DFT results

Crystal  Symmetry  Case  Functional  Remark  ω_max(Γ) [1/cm]
La3Y3InGa2Ge3  C2  -1.5% biaxial strain in the (001) plane  PET-OMat-S (machine-learned potential)  without LO-TO splitting  191
Ru2Ga3  I4/mmm  +0.75% uniaxial deformation along [100]  MACE-MPA-0 (machine-learned potential)  without LO-TO splitting  212
H-LaBO3  -  -  GGA-PBEsol  without LO-TO splitting  1256
AgCdSeF  P4/nmm  -  N12  without LO-TO splitting  294